Simulation summary

According to r2SCAN meta-GGA, the (130) surface of AlSi4C4N (space group Cmc21) has a surface energy per unit area of 2.68 J/m2.
According to the study of doping limits (r2SCAN, against HSE06's band edges), antimony pentoxide (space group C222_1, #20) has an n-type Fermi-level pinning position below the conduction band edge of -1.39 eV.